Computed values

## SrCuF₆(10-11) in R-3m, a half layer of F termination above Sr and, on the other side, a half layer of F termination above F
r²SCAN results
remark: The work function lies outside the usual range, so it may be wrong
mean surface energy: 0.66 J/m²
mean tensile surface stress averaged over directions: 0.0 N/m

## Si0.75Cr0.25Se2 in P21/c, random alloy
r2SCAN+rVV10 results
formation energy: -0.4 eV/atom

## TaHS₂ in R3m
r2SCAN+rVV10 results
energy above hull: 0.0 meV/atom
cohesive energy: 5.22 eV/atom
density: 6.74 g/cm³
formation energy with spin-orbit coupling: -1.007 eV/atom

## MgO (magnesium monoxide), complex formed by substitutional fluorine on the oxygen site and substitutional sodium on the magnesium site
HSE results
binding energy (positive if they attract) (F_O(+1) + Na_Mg(-1) → F_O–Na_Mg(0)): 0.78 eV

## BiInS3 in Pnma, S on In's site, in the growth that favours it most
r2SCAN+rVV10 with HSE06 band edges results
formation energy with Fermi level in mid gap: 1.39 eV

## Sr2Pd2Ge in Fdd2, (100) surface, ending in half a plane of Ge over SrPd, SrPd, Ge and SrPd
r²SCAN results
work function: 3.0 eV

## C₉H₇NO₄Zn in C2/c, substitutional fluorine on the oxygen site, Wyckoff position 8f (0.06, 0.1, 0.57)
r2SCAN+rVV10 with HSE06 band edges results
transition level above valence band (+1/0): 3.03 eV
transition level below conduction band (+1/0): 1.66 eV
transition level above valence band (0/-1): 4.41 eV
transition level below conduction band (0/-1): 0.29 eV

## alpha-manganese(II) orthogermanate
r2SCAN+U results
formation energy: -2.0 eV/atom